Computed values

Ba2Pr2Co4O11 (P2/m) / r2SCAN+U / mean Bader basin volume V_Bader of Ba 21.3 Å3 / mean Bader basin volume V_Bader of Pr 16.0 Å3 / mean Bader basin volume V_Bader of Co 8.3 Å3 / mean Bader basin volume V_Bader of O 12.0 Å3
NaAlSeS (Cc) / DFT (r2SCAN) / mean Bader basin volume V_Bader of Na 10.5 Å3 / mean Bader basin volume V_Bader of Al 5.7 Å3 / mean Bader basin volume V_Bader of Se 42.9 Å3 / mean Bader basin volume V_Bader of S 38.0 Å3
ZrTe2S6 (C2/m) / r2SCAN+rVV10 / mean Bader basin volume V_Bader of Zr 12.6 Å3 / mean Bader basin volume V_Bader of Te 19.1 Å3 / mean Bader basin volume V_Bader of S 28.2 Å3
Ti2Ni2In (P42/mnm) / DFT (r2SCAN) / mean Bader basin volume V_Bader of Ti 10.4 Å3 / mean Bader basin volume V_Bader of Ni 16.2 Å3 / mean Bader basin volume V_Bader of In 20.3 Å3
Cs2RbLuCl6 (Fm-3m) / r2SCAN+rVV10 / mean Bader basin volume V_Bader of Cs 43.7 Å3 / mean Bader basin volume V_Bader of Rb 25.0 Å3 / mean Bader basin volume V_Bader of Lu 12.9 Å3 / mean Bader basin volume V_Bader of Cl 36.9 Å3
Mn2NiPt8 (C2/m) / DFT (r2SCAN) / mean Bader basin volume V_Bader of Mn 9.8 Å3 / mean Bader basin volume V_Bader of Ni 10.2 Å3 / mean Bader basin volume V_Bader of Pt 16.6 Å3
BaPdGeSi2 (I4mm) / DFT (r2SCAN) / mean Bader basin volume V_Bader of Ba 24.1 Å3 / mean Bader basin volume V_Bader of Pd 21.7 Å3 / mean Bader basin volume V_Bader of Ge 21.6 Å3 / mean Bader basin volume V_Bader of Si 17.9 Å3
CaLa2Ru6P6 (Immm) / DFT (r2SCAN) / mean Bader basin volume V_Bader of Ca 13.6 Å3 / mean Bader basin volume V_Bader of La 21.2 Å3 / mean Bader basin volume V_Bader of Ru 16.6 Å3 / mean Bader basin volume V_Bader of P 17.6 Å3
Sc2RhPdAl4 (Amm2) / DFT (r2SCAN) / mean Bader basin volume V_Bader of Sc 11.7 Å3 / mean Bader basin volume V_Bader of Rh 32.9 Å3 / mean Bader basin volume V_Bader of Pd 31.1 Å3 / mean Bader basin volume V_Bader of Al 12.4 Å3
RbSb(SO4)F2 (Pna2_1) / DFT (r2SCAN) / mean Bader basin volume V_Bader of Rb 26.2 Å3 / mean Bader basin volume V_Bader of Sb 18.8 Å3 / mean Bader basin volume V_Bader of S 3.6 Å3 / mean Bader basin volume V_Bader of O 16.4 Å3 / mean Bader basin volume V_Bader of F 15.6 Å3
Rb2AuInBr6 (P1) / r2SCAN+rVV10 / mean Bader basin volume V_Bader of Rb 29.4 Å3 / mean Bader basin volume V_Bader of Au 29.3 Å3 / mean Bader basin volume V_Bader of In 15.6 Å3 / mean Bader basin volume V_Bader of Br 37.7 Å3
C14H20Cl2N2Na2O7S2 (C2) / r2SCAN+rVV10 / mean Bader basin volume V_Bader of Cl 27.7 Å3
Y2MnRh3 (R-3m) / DFT (r2SCAN) / mean Bader basin volume V_Bader of Y 14.9 Å3 / mean Bader basin volume V_Bader of Mn 13.3 Å3 / mean Bader basin volume V_Bader of Rh 21.2 Å3
PbHg4F10 (I4/m) / DFT (r2SCAN) / mean Bader basin volume V_Bader of Pb 19.7 Å3 / mean Bader basin volume V_Bader of Hg 17.5 Å3 / mean Bader basin volume V_Bader of F 13.1 Å3
Ga2Te2Se (Cc) / r2SCAN+rVV10 / mean Bader basin volume V_Bader of Ga 16.9 Å3 / mean Bader basin volume V_Bader of Te 38.8 Å3 / mean Bader basin volume V_Bader of Se 32.3 Å3
ZnV3O8 (Iba2) / r2SCAN+U / mean Bader basin volume V_Bader of Zn 8.8 Å3 / mean Bader basin volume V_Bader of V 7.3 Å3 / mean Bader basin volume V_Bader of O 14.4 Å3
FeCoIr2Be2Si2 (P-4m2) / DFT (r2SCAN) / mean Bader basin volume V_Bader of Fe 11.3 Å3 / mean Bader basin volume V_Bader of Co 11.3 Å3 / mean Bader basin volume V_Bader of Ir 21.8 Å3 / mean Bader basin volume V_Bader of Be 1.9 Å3 / mean Bader basin volume V_Bader of Si 7.9 Å3
SmPtF7 (P2_1/c) / DFT (r2SCAN) / mean Bader basin volume V_Bader of Sm 14.5 Å3 / mean Bader basin volume V_Bader of Pt 12.1 Å3 / mean Bader basin volume V_Bader of F 14.4 Å3
Mg2Ti5C3 (R-3m) / DFT (r2SCAN) / mean Bader basin volume V_Bader of Mg 12.5 Å3 / mean Bader basin volume V_Bader of Ti 13.7 Å3 / mean Bader basin volume V_Bader of C 14.9 Å3
C12H16Te2 (P2_1) / r2SCAN+rVV10 / mean Bader basin volume V_Bader of C 11.1 Å3 / mean Bader basin volume V_Bader of H 6.6 Å3 / mean Bader basin volume V_Bader of Te 34.3 Å3
Pd6AuTe (Fm-3m) / DFT (r2SCAN) / mean Bader basin volume V_Bader of Pd 15.4 Å3 / mean Bader basin volume V_Bader of Au 17.6 Å3 / mean Bader basin volume V_Bader of Te 18.4 Å3
Y5PdGa2 (Pbam) / DFT (r2SCAN) / mean Bader basin volume V_Bader of Y 18.8 Å3 / mean Bader basin volume V_Bader of Pd 37.7 Å3 / mean Bader basin volume V_Bader of Ga 36.9 Å3
Sc2ZrPdCu2Al3 (Amm2) / DFT (r2SCAN) / mean Bader basin volume V_Bader of Sc 11.5 Å3 / mean Bader basin volume V_Bader of Zr 15.8 Å3 / mean Bader basin volume V_Bader of Pd 29.9 Å3 / mean Bader basin volume V_Bader of Cu 24.2 Å3 / mean Bader basin volume V_Bader of Al 11.8 Å3
AuGeSb (C2) / r2SCAN+rVV10 / mean Bader basin volume V_Bader of Au 26.2 Å3 / mean Bader basin volume V_Bader of Ge 19.8 Å3 / mean Bader basin volume V_Bader of Sb 26.9 Å3